Simulation summary

formula  space group  case  experiment  functional  remark  ionization potential [eV]
Al5P2As3  I-4m2, #119  (100) surface plane, 7.9 Å film  -  DFT-LDA  -  5.65
CGeSi6  P3m1, #156  (11-20) surface plane, 9.2 Å film  -  DFT (PBEsol)  -  4.85
sodium hydrosulfide (NaHS)  P2_1/m, #11  (001) surface plane, 11.6 Å film  -  r2SCAN+D4  -  5.47
indium phosphide (InP)  -  (110)-oriented slab, about 8 Å thick, with N for the outermost P  -  BLYP  -  4.50
Ga2NP  P3m1, #156  (11-20) surface plane, 7.1 Å film  -  PBEsol+D3  -  5.40
ZrTiO4  Pmma  (100) surface, 5.8 Å film  -  DFT (PBEsol)  -  6.46
germanium selenide (GeSe)  -  Te-on-Se substitution in a sheet, 1 in 18  -  DFT (PBE)  -  4.50
α-lithium oxide  -  (111) surface plane, 21.4 Å film  -  DFT (PBE)  -  3.95
GaSe  -  sheet  -  DFT (PBE)  -  5.38
MgCdS2  P3m1, #156  (11-20) surface plane, 4.1 Å film  -  HSE06@PBE  -  7.17
rock-salt PbTe  Fm-3m  (001) surface, 16.1 Å film  PbTe (Fm-3m): ionisation energy = 5 eV (photoemission threshold)  DFT (PBEsol)  -  4.56
Ge2SeTe  P21/m  sheet, 2 layers  -  DFT-LDA  doubtful: the cells may differ in a second way, such as a distortion that only some of them made, so their differences needn't come from the stated change  4.21
GaAlP2  R3m, #160  (11-20) surface plane, 5.8 Å film  -  HSE06@PBE  -  6.04
Na3Ag2Cl5  C2/m, #12  (100) surface plane, 11.5 Å film  -  DFT (PBE)  -  6.78
MoSeTe  P6_3mc, #186  isolated sheet, 1 layer  -  DFT-LDA  doubtful  5.06
ferroelectric lithium tantalate  -  (11-20) surface plane, 10.3 Å film  -  DFT (PBEsol)  -  6.83
SnBiSbTe4  -  isolated sheet  -  r2SCAN meta-GGA  doubtful  5.18
boron phosphide (BP)  -  isolated sheet  -  DFT (PBEsol)  -  5.17
anatase hafnium oxide  -  (110) surface plane, 7.1 Å film  -  HSE06@PBE  -  7.19
Cd2Hg2ZnS5  Imm2, #44  (100) surface plane, 8.1 Å film  -  DFT (PBEsol)  -  5.71
Al2PAs  Pmn2_1, #31  (110) surface plane, 3.4 Å film  -  DFT (PBEsol)  -  5.77
theta-alumina  -  (100) surface plane, 22.9 Å film  -  DFT (PBEsol)  -  6.81
HfZrP2ICl  -  isolated sheet  -  HSE06@PBE  doubtful: the step to a band edge, which was taken from another method's bands, may not hold here  5.93
wurtzite aluminum antimonide  -  (11-20) surface plane, 13.1 Å film  AlSb (phase not stated): ionisation energy = 5.22 eV (photothreshold)  r2SCAN meta-GGA  -  5.14